Computed values

crystal  symmetry  system  theory  remark  result
TaPtGa  F-43m  electrons  HSE06 with spin–orbit coupling  -  300 K Seebeck coefficient when doped to 1e+18 carriers per cubic centimeter -453 μV K⁻¹; 300 K Seebeck coefficient when doped to 1e+19 carriers per cubic centimeter -259 μV K⁻¹; 300 K Seebeck coefficient when doped to 1e+20 carriers per cubic centimeter -96 μV K⁻¹; 300 K Seebeck coefficient when doped to 1e+21 carriers per cubic centimeter -39 μV K⁻¹
Na2Sb2C2O4F6  No. 15  holes  r²SCAN with spin–orbit coupling  -  300 K Seebeck coefficient when doped to 1e+18 carriers per cubic centimeter 667 μV K⁻¹; 300 K Seebeck coefficient when doped to 1e+19 carriers per cubic centimeter 469 μV K⁻¹; 300 K Seebeck coefficient when doped to 1e+20 carriers per cubic centimeter 271 μV K⁻¹; 300 K Seebeck coefficient when doped to 1e+21 carriers per cubic centimeter 91 μV K⁻¹
Bi2Sr4O  No. 107  holes  HSE06 with spin–orbit coupling  -  300 K Seebeck coefficient when doped to 1e+18 carriers per cubic centimeter 356 μV K⁻¹; 300 K Seebeck coefficient when doped to 1e+19 carriers per cubic centimeter 184 μV K⁻¹; 300 K Seebeck coefficient when doped to 1e+20 carriers per cubic centimeter 79 μV K⁻¹
ZnNa2SiO4  No. 7  holes  r²SCAN with spin–orbit coupling  The holes are so heavy that they may hop rather than move in bands, which the calculation assumes  300 K Seebeck coefficient when doped to 1e+18 carriers per cubic centimeter 750 μV K⁻¹; 300 K Seebeck coefficient when doped to 1e+19 carriers per cubic centimeter 552 μV K⁻¹; 300 K Seebeck coefficient when doped to 1e+20 carriers per cubic centimeter 354 μV K⁻¹; 300 K Seebeck coefficient when doped to 1e+21 carriers per cubic centimeter 166 μV K⁻¹